Calculated properties

Q: What does r²SCAN give for monoclinic In₄Al₂NSb₅ [Pm, no. 6]?
A: The volumetric mass density is 5.357 g cm⁻³, the nearest-neighbor distance averaged over all atoms is 2.541 Å, the a is 7.569 Å, the lattice parameter b is 4.355 Å, the c-axis length is 10.68 Å and the β (conventional cell) is 90.33 °.

Task: estimate the PBEsol result for Ru2RhCo4Ni [P4/mmm].
Answer: volumetric mass density 10.93 g cm⁻³, nearest-neighbor distance averaged over all atoms 2.503 Å, a 3.603 Å, c-axis length 7.018 Å and average Ru-site bond length (12 nearest neighbors) 2.526 Å

Q: What does r²SCAN give for CaCoAuSi2 [I-4m2]?
A: The volumetric mass density is 6.901 g cm⁻³, the nearest-neighbor distance averaged over all atoms is 2.559 Å, the a is 4.113 Å, the c-axis length is 10.02 Å and the average Au-site bond length (4 nearest neighbors) is 2.439 Å.

Q: What does PBEsol give for orthorhombic YF₃ [Pmmn, no. 59]?
A: The volumetric mass density is 5.272 g cm⁻³, the nearest-neighbor distance averaged over all atoms is 2.311 Å, the a is 3.680 Å, the lattice parameter b is 4.830 Å, the c-axis length is 5.172 Å and the average Y-site bond length (10 nearest neighbors) is 2.388 Å.
When YF3 (orthorhombic YF3 type, Pnma) is measured, the density is 5.069 g/cm³ (X-ray density, X-ray diffraction).

Q: What does r²SCAN give for cubic InSbH₆ [Fm3̄m, no. 225]?
A: The volumetric mass density is 3.340 g cm⁻³, the nearest-neighbor distance averaged over all atoms is 1.938 Å, the a is 7.844 Å and the average H-site bond length (2 nearest neighbors) is 1.961 Å.

Q: What does r2SCAN+D3(BJ) give for AsSe2 [R-3m]?
A: The volumetric mass density is 5.546 g cm⁻³, the nearest-neighbor distance averaged over all atoms is 2.601 Å, the a is 3.604 Å, the c-axis length is 37.19 Å and the average As-site bond length (6 nearest neighbors) is 2.601 Å.

Q: What does r²SCAN give for tetragonal NbS₂ [I4₁/a, no. 88]?
A: The volumetric mass density is 4.215 g cm⁻³, the nearest-neighbor distance averaged over all atoms is 2.370 Å, the a is 16.84 Å, the c-axis length is 6.978 Å and the average S-site bond length (3 nearest neighbors) is 2.485 Å.
When NbS2 (phase not stated) is measured, the density is 4.6 g/cm³.

Q: What does PBEsol give for cubic VMnFeSn [F4̄3m, no. 216]?
A: The volumetric mass density is 9.054 g cm⁻³, the nearest-neighbor distance averaged over all atoms is 2.556 Å, the a is 5.903 Å and the average Sn-site bond length (8 nearest neighbors) is 2.556 Å.

Q: What does r²SCAN give for monoclinic Rb₂CaMn₂Te₄ [C2/m, no. 12]?
A: The volumetric mass density is 4.351 g cm⁻³, the nearest-neighbor distance averaged over all atoms is 2.984 Å, the a is 17.06 Å, the lattice parameter b is 4.518 Å, the c-axis length is 8.734 Å and the β (conventional cell) is 109.5 °.

Task: estimate the PBEsol result for tetragonal LiAlSe₂ [I4̄2d, no. 122].
Answer: volumetric mass density 3.473 g cm⁻³, nearest-neighbor distance averaged over all atoms 2.432 Å, a 5.855 Å, c-axis length 10.70 Å and average Li-site bond length (4 nearest neighbors) 2.536 Å

Task: estimate the r2SCAN+rVV10 result for rhombohedral Bi₃SbTe₆ [R3m, no. 160].
Answer: volumetric mass density 7.276 g cm⁻³, nearest-neighbor distance averaged over all atoms 3.085 Å, a 4.372 Å, c-axis length 62.62 Å and average Sb-site bond length (6 nearest neighbors) 3.103 Å

Task: estimate the r²SCAN result for InCuAl2O4 [P-6m2].
Answer: volumetric mass density 5.682 g cm⁻³, nearest-neighbor distance averaged over all atoms 1.941 Å, a 2.875 Å, c-axis length 12.10 Å and average Al-site bond length (6 nearest neighbors) 1.917 Å

Q: What does r²SCAN give for cubic CuInSn [F4̄3m, no. 216] (+1% uniaxial deformation along [100])?
A: The volumetric mass density is 7.686 g cm⁻³, the nearest-neighbor distance averaged over all atoms is 2.743 Å, the minimum first-shell distance around Cu is 2.743 Å and the maximum first-shell bond length around copper is 2.762 Å.

Q: What does r²SCAN give for trigonal Rh₂Al₃ [P3̄m1, no. 164]?
A: The volumetric mass density is 6.241 g cm⁻³, the nearest-neighbor distance averaged over all atoms is 2.498 Å, the a is 4.159 Å, the c-axis length is 5.094 Å and the min. NN distance for Rh is 2.490 Å.

Q: What does r²SCAN give for trigonal NbMoCo [P3m1, no. 156]?
A: The volumetric mass density is 9.056 g cm⁻³, the nearest-neighbor distance averaged over all atoms is 2.687 Å, the a is 2.745 Å, the c-axis length is 6.964 Å and the average Nb-site bond length (12 nearest neighbors) is 2.817 Å.

Q: What does PBEsol give for tetragonal Pt₄AuNi₅ [P4/mmm, no. 123]?
A: The volumetric mass density is 16.24 g cm⁻³, the nearest-neighbor distance averaged over all atoms is 2.603 Å, the a is 2.696 Å, the c-axis length is 17.88 Å and the average Au-site bond length (12 nearest neighbors) is 2.683 Å.